First-principles data

HSE06+SOC run on CaS3O10 in P21/c, electrons finished: Seebeck coefficient at 300 K and a carrier concentration of 1e+21 cm⁻³ = 2 μV/K
HSE06+SOC run on 33R-silicon carbide, p-type transport finished: Seebeck coefficient at 300 K and a carrier concentration of 1e+18 cm⁻³ = 600 μV/K, Seebeck coefficient at 300 K and a carrier concentration of 1e+20 cm⁻³ = 213 μV/K, Seebeck coefficient at 300 K and a carrier concentration of 1e+21 cm⁻³ = 67 μV/K
r2SCAN+SOC run on SnInAuSe₃ in No. 63, conduction electrons (remark: The undoped crystal's own electrons and holes change the coefficient by 10 μV/K or more up to 10¹⁹ per cm³ at 600 K and up to 10¹⁹ at 900 K, and the second set's often at heavier doping and lower temperature too. Those values hang on the gap, and on giving electrons and holes the same relaxation time. r2SCAN usually makes a gap too narrow. HSE06 gives these bands a gap of 0.63 eV) finished: Seebeck coefficient at 300 K and a carrier concentration of 1e+21 cm⁻³ = -36 μV/K
HSE06+SOC run on hexagonal copper(II) sulfide, p-type transport finished: Seebeck coefficient at 300 K and a carrier concentration of 1e+21 cm⁻³ = 2 μV/K